Simulation summary

cobalt disilicide (CoSi2) (space group Fm-3m), Re-for-Si substitution (Re_Si), rich limits from the elemental reference phases or the onset of spontaneous vacancy formation, neglecting secondary compound phases by r2SCAN (remark: not checked against measurements) -> solution energy of Re under Co-rich conditions, relative to bulk Re 0.12 eV, solution energy of Re under Si-rich conditions, relative to bulk Re 0.73 eV
Ga7AlAs8 (space group F-43m), W-for-Al substitution (W_Al), chemically ordered alloy by r2SCAN -> net atomic charge of W from Bader analysis, defect charge state +1 0.99 e, net atomic charge of W from Bader analysis, defect charge state -1 0.76 e
amorphous In-Ga-Zn-O (In:Ga:Zn = 1:2:1), O atom (bonded to 1 In, 1 Ga and 1 Zn; 3.05 Å from the defect) at an O vacancy holding one H (charge +1; as H on metal; the missing O was bonded to 2 In and 1 Ga; nearest metals Ga at 1.9 Å, In at 2.3 Å, In at 2.3 Å, Zn at 3.0 Å and In at 3.7 Å) by r2SCAN (remark: such values missed their lab check; a learned potential made the glass) -> ¹⁷O C_Q 5.48 MHz, EFG asymmetry parameter η 0.17
bixbyite indium sesquioxide, N–Ti complex (N_O–Ti_In), charge 0, C1 symmetry, local vibrational mode: the highest of 3, mainly a stretch of Ti-N by PBEsol at r2SCAN's lattice (remark: its lab check passed, but had no case like this; the structure may be metastable in r2SCAN) -> harmonic frequency 741 cm^-1
fluorinated wurtzite ZnO(10-10), with 11.9 F per nm², surface Zn atom (bonded to 3 O, and to Cl of the adsorbate; 2.6 Å below the adsorbate-free surface's top heavy atom) beside reacted TiCl4 (split into Cl3Ti (on F, O and Zn) and Cl (on Zn)), coverage 0.75 per nm² by r2SCAN on r2SCAN+rVV10 geometries (remark: the surface is metastable, as it has a lower form; other products may be lower) -> atoms-in-molecules (AIM) charge on Zn in the ground state 1.25 e, Bader charge on core-ionised Zn, counting the hole's positive charge 1.82 e
β-gallia, Hf–Li complex (Hf_Ga–Li_Ga), charge +1, spin 1, on the Ga site with 4 O at a mean 1.84 Å and the Ga site with 6 O at a mean 2.00 Å, about C1 symmetry, nucleus: Ga with 6 O at 1.93 to 2.06 Å, 2.01 Å from the atom with the most spin by DD-PBE0 on HSE06 geometries (remark: the isotropic part lacks core polarization) -> gallium-69 contact hyperfine constant -32.9 MHz, axial hyperfine coupling constant b of ⁶⁹Ga (with A∥ = a + 2b) -0.45 MHz
wurtzite-structure AlN containing 8.33 at.% magnesium and 8.33 at.% silicon relative to total cations, biaxially strained (-1%) (0001) film, single Al40Mg4Si4N48 SQS, coherent polarization reversal through the layered hexagonal phase by r2SCAN+rVV10 -> transition-state cell volume normalised by the number of cation sites 18.36 Å3, c/a at the transition state 1.454, theoretical band gap (at the transition state) 3.92 eV
octafluorocyclobutane adsorbed on bare In0.5Ga0.5As(110), molecularly adsorbed at 0.69 per nm² by RPBE-D3//r2SCAN+rVV10 (remark: the same calculation in r2SCAN+rVV10 missed its lab check; the alloy is an ordered stand-in) -> adsorption energy, defined as E(adsorbate/surface) − E(surface) − E(free adsorbate) -0.20 eV